Ta5W3 in R32, +1% uniaxial strain along [0001] by r²SCAN → electronic DOS in a window of about ±0.2 eV centered on the Fermi energy 1.016 states/eV per atom
Sr₆IrO in P-31m by vdW-DF2 → electronic DOS in a window of about ±0.2 eV centered on the Fermi energy 0.599 states/eV per atom
Na₂CaSiSe₄ in I-42m by HSE12s → theoretical direct band gap 3.472 eV
Ta₂WSnS₈ in Cm by r2SCAN+D3(BJ) → cell parameter a 25.04 Å, b 3.359 Å, lattice parameter c 5.848 Å, density ρ 6.389 g/cc, mean nearest-neighbour (NN) spacing 2.456 Å, conventional-cell β 103.3 deg
MnIrCoGe in F-43m by DFT-LDA → V/N 12.4 Å3/atom
BaPdGa in P2₁/c, on the lattice of CaPdGa by HSE → theoretical VBM–CBM gap 0.00 eV
CuNbO3 in C2/m, +1.5% uniaxial strain along [100] by HSE → theoretical VBM–CBM gap 2.38 eV; vs expt.: unstrained CuNbO3 (C2/m): band gap = 2.0 eV (approximate value)
Sc2PdNi3Al2 in P3m1 by r²SCAN (remark: doubtful: the average over energy may be far from the value at the Fermi level itself, and can even change the other way) → electronic DOS in a window of about ±0.2 eV centered on the Fermi energy 0.695 states/eV per atom
RuRhCo₄ in C2/m by GGA-PBEsol → total magnetic moment per atom 1.34 μB/atom
ZrPdNiAl in P-6m2 by LAK → electronic DOS in a window of about ±0.2 eV centered on the Fermi energy 0.621 states/eV per atom
BaMgBi₂ in I4/mmm by SevenNet-0 (machine-learned potential) → V/N 35.6 Å3/atom
TaNbW₂Co₈ in P3m1 by HSE → V/N 11.9 Å3/atom